{"formula": "low-density a-InGaZnO₄ (ρ = 4.75 g/cm³)", "case": "O atom (bonded to 2 In and 1 Ga; 3.78 Å from the defect) at interstitial H (charge -1; as H on metal; nearest metals In at 1.7 Å, Zn at 2.8 Å, Ga at 3.6 Å and Ga at 3.8 Å)", "xc": "r²SCAN", "remark": "not checked against measurements; a learned potential made the glass; usually not the lowest form at this charge; without the cell's charged background, about 0.2 eV higher per unit of positive charge; with the core hole its sign may differ", "initial-state O 1s binding-energy shift (relative to its element's mean in the defect-free film) [eV]": -0.29, "initial-state O 1s binding-energy shift (relative to the same atom without the defect) [eV]": -0.05}
{"formula": "amorphous In-Ga-Zn oxide (In:Ga:Zn = 1:1:2)", "case": "O atom (bonded to 2 In and 2 Zn; 2.65 Å from the defect) at an O vacancy holding two H (charge +2; as one H on metal and a hydroxyl; the missing O was bonded to 1 In and 3 Zn; nearest metals Zn at 2.0 Å, Zn at 2.0 Å, In at 2.1 Å, Zn at 2.4 Å and Zn at 3.6 Å)", "xc": "r²SCAN", "remark": "not checked against measurements; a learned potential made the glass; without the cell's charged background, about 0.2 eV higher per unit of positive charge; with the core hole its sign may differ", "initial-state O 1s binding-energy shift (relative to its element's mean in the defect-free film) [eV]": -0.05, "initial-state O 1s binding-energy shift (relative to the same atom without the defect) [eV]": 0.13}
{"formula": "amorphous Ga-Zn oxide (Ga:Zn = 2:1)", "case": "O atom (bonded to 3 Ga; 2.90 Å from the defect) at interstitial H (charge -1; as H on metal; nearest metals Ga at 1.6 Å, Ga at 1.9 Å, Ga at 2.6 Å, Zn at 2.7 Å and Zn at 3.2 Å)", "xc": "r²SCAN", "remark": "not checked against measurements; a learned potential made the glass; usually not the lowest form at this charge; without the cell's charged background, about 0.2 eV higher per unit of positive charge; with the core hole its sign may differ", "initial-state O 1s binding-energy shift (relative to its element's mean in the defect-free film) [eV]": -0.05, "initial-state O 1s binding-energy shift (relative to the same atom without the defect) [eV]": 0.02}
{"formula": "amorphous InGaZnO_x (In/Ga/Zn molar ratio 4/1/1)", "case": "O atom (bonded to 3 In and 1 Ga; to 2 In and 1 Ga without the defect; 3.67 Å from the defect) at interstitial H (charge -1; as H on metal; nearest metals Zn at 1.7 Å, Ga at 1.7 Å, Zn at 2.3 Å, Zn at 2.7 Å and Ga at 3.1 Å)", "xc": "r²SCAN", "remark": "not checked against measurements; a learned potential made the glass; usually not the lowest form at this charge; without the cell's charged background, about 0.2 eV higher per unit of positive charge; with the core hole its sign may differ", "initial-state O 1s binding-energy shift (relative to its element's mean in the defect-free film) [eV]": -0.11, "initial-state O 1s binding-energy shift (relative to the same atom without the defect) [eV]": -0.26}
{"formula": "amorphous InGaZnO_x (In/Ga/Zn molar ratio 3/2/1)", "case": "O atom (bonded to 2 Ga and 1 Zn; 3.59 Å from the defect) at interstitial H (charge +1; as a hydroxyl; nearest metals Ga at 2.4 Å, In at 2.6 Å, Zn at 2.6 Å, Ga at 2.8 Å and In at 3.1 Å)", "xc": "r²SCAN", "remark": "not checked against measurements; a learned potential made the glass; without the cell's charged background, about 0.2 eV higher per unit of positive charge; with the core hole its sign may differ", "initial-state O 1s binding-energy shift (relative to its element's mean in the defect-free film) [eV]": -0.24, "initial-state O 1s binding-energy shift (relative to the same atom without the defect) [eV]": 0.14}
{"formula": "amorphous In-Zn oxide (In:Zn = 1:1)", "case": "O atom (bonded to 2 In and 1 Zn; 3.34 Å from the defect) at interstitial H (charge +1; as a hydroxyl; nearest metals Zn at 2.5 Å, Zn at 2.5 Å, In at 2.8 Å, In at 2.9 Å and In at 3.1 Å)", "xc": "r²SCAN", "remark": "not checked against measurements; a learned potential made the glass; without the cell's charged background, about 0.2 eV higher per unit of positive charge; with the core hole its sign may differ", "initial-state O 1s binding-energy shift (relative to its element's mean in the defect-free film) [eV]": -0.12, "initial-state O 1s binding-energy shift (relative to the same atom without the defect) [eV]": 0.11}
{"formula": "amorphous InGaZnO_x (In/Ga/Zn molar ratio 2/1/3)", "case": "O atom (bonded to 2 In and 2 Zn; to 1 In and 3 Zn without the defect; 2.97 Å from the defect) at an O vacancy holding one H (charge -1; as H on metal; the missing O was bonded to 1 In and 2 Zn; nearest metals Zn at 1.9 Å, Zn at 2.2 Å, In at 2.4 Å, In at 2.8 Å and Zn at 3.1 Å)", "xc": "r²SCAN", "remark": "not checked against measurements; a learned potential made the glass; it may ionize in a larger cell; metals trap two of the electrons, and in HSE06 such forms are almost never as stable as charge +1; without the cell's charged background, about 0.2 eV higher per unit of positive charge; with the core hole its sign may differ", "initial-state O 1s binding-energy shift (relative to its element's mean in the defect-free film) [eV]": -0.53, "initial-state O 1s binding-energy shift (relative to the same atom without the defect) [eV]": 0.49}
{"formula": "amorphous InGaZnO_x (In/Ga/Zn molar ratio 2/1/2)", "case": "O atom (bonded to 1 In and 2 Zn; 3.00 Å from the defect) at interstitial H (charge -1; as a hydroxyl; nearest metals Zn at 2.4 Å, Zn at 2.4 Å, Zn at 2.6 Å, In at 2.9 Å and In at 3.0 Å)", "xc": "r²SCAN", "remark": "not checked against measurements; a learned potential made the glass; it may ionize in a larger cell; metals trap two of the electrons, and in HSE06 such forms are almost never as stable as charge +1; includes a lasting rearrangement of the glass; without the cell's charged background, about 0.2 eV higher per unit of positive charge; with the core hole its sign may differ", "initial-state O 1s binding-energy shift (relative to its element's mean in the defect-free film) [eV]": -0.42, "initial-state O 1s binding-energy shift (relative to the same atom without the defect) [eV]": -0.32}
{"formula": "amorphous In-Ga oxide (In:Ga = 3:1)", "case": "O atom (neighbours In at 2.09 Å (which has 5 O), In at 2.11 Å (6 O), In at 2.20 Å (6 O); 2.98 Å from the defect) at an O vacancy holding one H (charge -1; as H on metal; the missing O was bonded to 3 In and 1 Ga; nearest metals In at 2.1 Å, Ga at 2.2 Å, In at 2.5 Å, In at 2.7 Å and In at 3.7 Å)", "xc": "r²SCAN", "remark": "not checked against measurements; a learned potential made the glass; it may ionize in a larger cell; metals trap two of the electrons, and in HSE06 such forms are almost never as stable as charge +1; without the cell's charged background, about 0.2 eV higher per unit of positive charge; with the core hole its sign may differ", "initial-state O 1s binding-energy shift (relative to its element's mean in the defect-free film) [eV]": -0.64, "initial-state O 1s binding-energy shift (relative to the same atom without the defect) [eV]": -1.01}
{"formula": "amorphous InGaZnO_x (In/Ga/Zn molar ratio 5/1/6)", "case": "O atom (bonded to 2 In and 2 Zn; 3.63 Å from the defect) (the higher in shift of 2 such) at an O vacancy (charge 0; the missing O was bonded to 2 In and 2 Zn; nearest metals Zn at 1.7 Å, In at 1.8 Å, In at 2.0 Å, Zn at 2.4 Å and Zn at 3.1 Å)", "xc": "r²SCAN", "remark": "not checked against measurements; a learned potential made the glass; with the core hole its sign may differ", "initial-state O 1s binding-energy shift (relative to its element's mean in the defect-free film) [eV]": 0.66, "initial-state O 1s binding-energy shift (relative to the same atom without the defect) [eV]": 0.00}
{"formula": "amorphous indium-zinc oxide (1:2 In:Zn)", "case": "O atom (bonded to 2 In and 2 Zn; 3.73 Å from the defect) at an O vacancy (charge 0; the missing O was bonded to 2 In and 2 Zn; nearest metals In at 2.0 Å, Zn at 2.0 Å, Zn at 2.1 Å, In at 2.4 Å and Zn at 3.4 Å)", "xc": "r²SCAN", "remark": "not checked against measurements; a learned potential made the glass; it may ionize in a larger cell; with the core hole its sign may differ", "initial-state O 1s binding-energy shift (relative to its element's mean in the defect-free film) [eV]": 0.14, "initial-state O 1s binding-energy shift (relative to the same atom without the defect) [eV]": 0.02}
{"formula": "amorphous indium-gallium oxide (1:5 In:Ga)", "case": "O atom (bonded to 1 In and 2 Ga; 2.70 Å from the defect) at interstitial H (charge -1; as H on metal; nearest metals Ga at 1.7 Å, Ga at 1.8 Å, Ga at 2.3 Å, Ga at 2.8 Å and In at 3.3 Å)", "xc": "r²SCAN", "remark": "not checked against measurements; a learned potential made the glass; usually not the lowest form at this charge; without the cell's charged background, about 0.2 eV higher per unit of positive charge; with the core hole its sign may differ", "initial-state O 1s binding-energy shift (relative to its element's mean in the defect-free film) [eV]": -0.27, "initial-state O 1s binding-energy shift (relative to the same atom without the defect) [eV]": -0.36}
{"formula": "amorphous Ga-Zn oxide (Ga:Zn = 1:2)", "case": "O atom (bonded to 2 Ga and 1 Zn; 2.52 Å from the defect) at interstitial H (charge +1; as a hydroxyl; nearest metals Ga at 2.4 Å, Zn at 2.5 Å, Zn at 2.6 Å, Ga at 2.8 Å and Zn at 3.1 Å)", "xc": "r²SCAN", "remark": "not checked against measurements; a learned potential made the glass; without the cell's charged background, about 0.2 eV higher per unit of positive charge; with the core hole its sign may differ", "initial-state O 1s binding-energy shift (relative to its element's mean in the defect-free film) [eV]": -0.01, "initial-state O 1s binding-energy shift (relative to the same atom without the defect) [eV]": 0.20}
{"formula": "amorphous In-Ga-Zn oxide (In:Ga:Zn = 1:3:2)", "case": "O atom (bonded to 2 Ga and 1 Zn; 3.86 Å from the defect) at interstitial H (charge +1; as a hydroxyl; nearest metals Ga at 2.4 Å, Zn at 2.5 Å, Ga at 2.9 Å, In at 3.0 Å and In at 3.0 Å)", "xc": "r²SCAN", "remark": "not checked against measurements; a learned potential made the glass; without the cell's charged background, about 0.2 eV higher per unit of positive charge; with the core hole its sign may differ", "initial-state O 1s binding-energy shift (relative to its element's mean in the defect-free film) [eV]": 0.51, "initial-state O 1s binding-energy shift (relative to the same atom without the defect) [eV]": 0.24}
{"formula": "amorphous In-Zn oxide (In:Zn = 1:3)", "case": "O atom (neighbours In at 2.08 Å (which has 5 O), Zn at 2.12 Å (5 O), Zn at 2.15 Å (4 O), In at 2.21 Å (5 O); 2.87 Å from the defect) at an O vacancy (charge +2; the missing O was bonded to 2 In and 2 Zn; nearest metals In at 1.6 Å, Zn at 2.8 Å, In at 2.8 Å, Zn at 3.2 Å and Zn at 3.2 Å)", "xc": "r²SCAN", "remark": "not checked against measurements; a learned potential made the glass; includes a lasting rearrangement of the glass; without the cell's charged background, about 0.2 eV higher per unit of positive charge; with the core hole its sign may differ", "initial-state O 1s binding-energy shift (relative to its element's mean in the defect-free film) [eV]": 0.42, "initial-state O 1s binding-energy shift (relative to the same atom without the defect) [eV]": 0.47}
{"formula": "amorphous In-Ga-Zn oxide (In:Ga:Zn = 5:1:3)", "case": "O atom (bonded to 2 In and 2 Zn; 2.90 Å from the defect) at interstitial H (charge -1; as a hydroxyl; nearest metals Zn at 2.4 Å, In at 2.6 Å, Zn at 2.6 Å, In at 2.7 Å and Zn at 2.9 Å)", "xc": "r²SCAN", "remark": "not checked against measurements; a learned potential made the glass; it may ionize in a larger cell; metals trap two of the electrons, and in HSE06 such forms are almost never as stable as charge +1; includes a lasting rearrangement of the glass; without the cell's charged background, about 0.2 eV higher per unit of positive charge; with the core hole its sign may differ", "initial-state O 1s binding-energy shift (relative to its element's mean in the defect-free film) [eV]": 0.17, "initial-state O 1s binding-energy shift (relative to the same atom without the defect) [eV]": 0.36}
{"formula": "amorphous In-Ga-Zn oxide (In:Ga:Zn = 4:2:3)", "case": "O atom (bonded to 1 In, 1 Ga and 1 Zn; 2.62 Å from the defect) at an O vacancy (charge +2; the missing O was bonded to 3 In; nearest metals In at 2.3 Å, In at 2.4 Å, In at 2.7 Å, Ga at 3.0 Å and Zn at 3.1 Å)", "xc": "r²SCAN", "remark": "not checked against measurements; a learned potential made the glass; includes a lasting rearrangement of the glass; without the cell's charged background, about 0.2 eV higher per unit of positive charge; with the core hole its sign may differ", "initial-state O 1s binding-energy shift (relative to its element's mean in the defect-free film) [eV]": 0.32, "initial-state O 1s binding-energy shift (relative to the same atom without the defect) [eV]": 0.39}
{"formula": "amorphous InGaZnO_x (In/Ga/Zn molar ratio 1/1/4)", "case": "O atom (bonded to 1 In, 1 Ga and 1 Zn; 3.02 Å from the defect) at interstitial H (charge -1; as H on metal; nearest metals Zn at 1.6 Å, Zn at 2.0 Å, Zn at 2.5 Å, Zn at 2.7 Å and Zn at 3.1 Å)", "xc": "r²SCAN", "remark": "not checked against measurements; a learned potential made the glass; usually not the lowest form at this charge; without the cell's charged background, about 0.2 eV higher per unit of positive charge; with the core hole its sign may differ", "initial-state O 1s binding-energy shift (relative to its element's mean in the defect-free film) [eV]": -0.28, "initial-state O 1s binding-energy shift (relative to the same atom without the defect) [eV]": 0.07}
{"formula": "amorphous InGaZnO_x (In/Ga/Zn molar ratio 10/1/1)", "case": "O atom (bonded to 2 In and 1 Ga; 3.79 Å from the defect) at interstitial H (charge -1; as a hydroxyl; nearest metals Zn at 2.3 Å, Ga at 2.4 Å, In at 2.6 Å, In at 2.6 Å and In at 2.9 Å)", "xc": "r²SCAN", "remark": "not checked against measurements; a learned potential made the glass; it may ionize in a larger cell; metals trap two of the electrons, and in HSE06 such forms are almost never as stable as charge +1; includes a lasting rearrangement of the glass; without the cell's charged background, about 0.2 eV higher per unit of positive charge; with the core hole its sign may differ", "initial-state O 1s binding-energy shift (relative to its element's mean in the defect-free film) [eV]": 0.27, "initial-state O 1s binding-energy shift (relative to the same atom without the defect) [eV]": -0.04}
{"formula": "amorphous InGaZnO_x (In/Ga/Zn molar ratio 2/2/1)", "case": "O atom (bonded to 2 Ga; to 1 In and 2 Ga without the defect; 3.38 Å from the defect) at interstitial H (charge -1; as a hydroxyl; nearest metals In at 2.6 Å, In at 2.8 Å, In at 2.9 Å, Ga at 3.0 Å and In at 3.1 Å)", "xc": "r²SCAN", "remark": "not checked against measurements; a learned potential made the glass; the structure isn't a minimum in HSE06; metals trap two of the electrons, and in HSE06 such forms are almost never as stable as charge +1; includes a lasting rearrangement of the glass; without the cell's charged background, about 0.2 eV higher per unit of positive charge; with the core hole its sign may differ", "initial-state O 1s binding-energy shift (relative to its element's mean in the defect-free film) [eV]": -0.57, "initial-state O 1s binding-energy shift (relative to the same atom without the defect) [eV]": -0.40}
{"formula": "amorphous In-Ga oxide (In:Ga = 1:1)", "case": "O atom (bonded to 2 In and 1 Ga; to 3 In and 1 Ga without the defect; 2.84 Å from the defect) at an O vacancy (charge +2; the missing O was bonded to 1 In and 2 Ga; nearest metals In at 2.1 Å, Ga at 2.2 Å, Ga at 2.3 Å, Ga at 2.7 Å and Ga at 3.2 Å)", "xc": "r²SCAN", "remark": "not checked against measurements; a learned potential made the glass; includes a lasting rearrangement of the glass; without the cell's charged background, about 0.2 eV higher per unit of positive charge; with the core hole its sign may differ", "initial-state O 1s binding-energy shift (relative to its element's mean in the defect-free film) [eV]": -0.60, "initial-state O 1s binding-energy shift (relative to the same atom without the defect) [eV]": -0.27}
{"formula": "amorphous gallium-zinc oxide (1:1 Ga:Zn)", "case": "O atom (bonded to 1 Ga and 2 Zn; 3.43 Å from the defect) at interstitial H (charge -1; as H on metal; nearest metals Ga at 1.6 Å, Ga at 2.2 Å, Ga at 3.0 Å, Zn at 3.1 Å and Zn at 3.3 Å)", "xc": "r²SCAN", "remark": "not checked against measurements; a learned potential made the glass; usually not the lowest form at this charge; without the cell's charged background, about 0.2 eV higher per unit of positive charge; with the core hole its sign may differ", "initial-state O 1s binding-energy shift (relative to its element's mean in the defect-free film) [eV]": -0.23, "initial-state O 1s binding-energy shift (relative to the same atom without the defect) [eV]": 0.05}
{"formula": "amorphous Ga₂O₃ (a-Ga₂O₃)", "case": "O atom (bonded to 3 Ga; 3.17 Å from the defect) at interstitial H (charge -1; as a hydroxyl; nearest metals Ga at 2.4 Å, Ga at 2.7 Å, Ga at 3.6 Å, Ga at 3.7 Å and Ga at 3.7 Å)", "xc": "r²SCAN", "remark": "not checked against measurements; a learned potential made the glass; metals trap two of the electrons, and in HSE06 such forms are almost never as stable as charge +1; without the cell's charged background, about 0.2 eV higher per unit of positive charge; with the core hole its sign may differ", "initial-state O 1s binding-energy shift (relative to its element's mean in the defect-free film) [eV]": -0.25, "initial-state O 1s binding-energy shift (relative to the same atom without the defect) [eV]": -0.04}
{"formula": "amorphous InGaZnO_x (In/Ga/Zn molar ratio 1/2/1)", "case": "O atom (neighbours Ga at 1.80 Å (which has 4 O), In at 2.05 Å (6 O), In at 2.26 Å (5 O)), melt-quench model no. 4, without defects", "xc": "r²SCAN", "remark": "not checked against measurements; a learned potential made the glass", "initial-state O 1s binding-energy shift (relative to its element's mean in the defect-free film) [eV]": -0.48}